First-principles data

Task: estimate the DFT (r2SCAN) result for HgZn3STe3 (P3m1) (+2.4% biaxial strain in the (10-10) plane).
Answer: E_strain 8.470 meV/atom and ⟨σ∥⟩ (tension positive) 1.999 GPa

Task: estimate the optB88-vdW result for chalcopyrite copper gallium diselenide ((110) in-plane biaxial strain of +2.25%).
Answer: E_strain 7.840 meV/atom and ⟨σ∥⟩ (tension positive) 2.449 GPa